Calculated properties

## delta-WN [P-6m2], +1.6% uniaxial strain along [1-100]
SevenNet-0 (machine-learned potential) results
total energy per atom referenced to zero strain: 2.459 meV/atom
uniaxial stress (tension positive): 4.754 GPa

## HgCdS₂ [No. 123], lattice parameters set to HgZnS₂ values
PBE+D3(BJ) results
N(E) within ~0.2 eV of EF: 0.233 states/eV per atom
average Fermi velocity: 5.936 10⁵ m/s

## InYAl₂N₄ [No. 111], under biaxial strain of +0.5% in the (110) plane
PBE results
strain perpendicular to the (110) plane: -0.359 %

## Na₂CaOF₂ [No. 123], under biaxial strain of +1% in the (001) plane
PBEsol results
lowest zone-centre optic mode frequency (negative when imaginary): 106.4 1/cm
mean high-frequency relative permittivity: 2.297
static refractive index n(0) averaged over directions: 1.516
signed birefringence (nε − nω): 0.054

## PdNi₆Al [No. 123], under biaxial strain of -0.8% in the (001) plane
EAM (force field) results
cell volume per atom: 12 Å3/atom

## Zr₂Nb₄C₃N₃ [No. 156]
MACE-MPA-0 (machine-learned potential) results
lowest zone-centre optic mode frequency (negative when imaginary): 80.11 1/cm

## Zr₂PO [No. 166], at a pressure of 7.5 GPa
revPBE results
remark: doubtful: the average over energy may be far from the value at the Fermi level itself, and can even change the other way
N(E) within ~0.2 eV of EF: 0.536 states/eV per atom

## Ni₄SiGe [No. 187]
revPBE results
N(E) within ~0.2 eV of EF: 0.586 states/eV per atom

## Ta₃Zr₂C₅ [No. 139]
PET-MAD-S 1.6 (machine-learned potential) results
E_form: -0.9 eV atom⁻¹

## FeCr₂Se₄ [No. 12], under biaxial strain of +3% in the (010) plane
r2SCAN results
N(E) within ~0.2 eV of EF: 0.889 states/eV per atom
total energy per atom referenced to zero strain: 16.37 meV/atom
average of the two in-plane principal stresses (tension taken as positive): 4.967 GPa

## GeMoCSn [No. 160]
rev-vdW-DF2 results
ρ: 6.868 g cm⁻³
average nearest-neighbor distance ⟨dNN⟩: 2.238 Å
unit-cell edge length a: 3.127 Å
c-axis length: 25.64 Å
⟨dNN⟩ (Mo site, 3-fold coordination): 2.026 Å

## InBSbAs [P3m1]
PET-OMat-S (machine-learned potential) results
c44: 27.03 GPa

## TaMoS₃Se [No. 156]
PBEsol results
remark: doubtful: it includes the strain energy of another functional's geometry
E_form: -1.0 eV atom⁻¹

## Pb₂TeSe, 2D sheet
PBE results
remark: doubtful
E_vac − E_CBM: 3.3 eV

## Ba₃O₂Se [No. 139]
vdW-DF-cx results
E_form: -2.4 eV atom⁻¹

## PbSiGe₂ [No. 115]
r2SCAN results
ρ: 6.084 g cm⁻³
average nearest-neighbor distance ⟨dNN⟩: 2.513 Å
unit-cell edge length a: 4.154 Å
c-axis length: 6.018 Å
⟨dNN⟩ (Pb site, 4-fold coordination): 2.682 Å

## Au₃Zn [No. 221]
optB88-vdW results
lowest zone-centre optic mode frequency (negative when imaginary): 69.12 1/cm

## β-antimony dioxide
PW91 results
E_form: -1.2 eV atom⁻¹
measured: Sb2O4 (cervantite, Pna21): formation enthalpy -907.5 kJ/mol (298.15 K)

## ScAlN₂ [No. 33]
HSEsol results
computed bandgap: 4.4 eV

## Pb₂CaCl₆ [No. 139]
PET-MAD-S 1.6 (machine-learned potential) results
E_form: -1.7 eV atom⁻¹

## In₃GaSe₃S [No. 156], under biaxial strain of -0.5% in the (0001) plane
LDA results
remark: doubtful: the gap is so narrow that the bands may be inverted
harmonic mean of the directional hole effective masses: 0.108 m0

## Fe₄O₃F₅ [No. 63]
PBE+U results
remark: not the ground state
largest on-site spin moment: 4.189 μ_B

## GePbCSn [No. 25], at a pressure of 4.5 GPa
SevenNet-0 (machine-learned potential) results
remark: doubtful: it relaxed to a cell whose proportions differ from the given one's by over 8%
cell volume per atom: 22 Å3/atom

## ilmenite-type manganese metastannate, at a pressure of 6 GPa
PBE0 results
largest on-site spin moment: 4.564 μ_B